DFT results

| Crystal | Symmetry | Method | Maximum ρλ over the transport axes [×10⁻¹⁶ Ω m²] | Current spin polarization [%] |
|---|---|---|---|---|
| Hf2Co7 | Fmmm | DFT (r2SCAN) | 20.0 | 37 |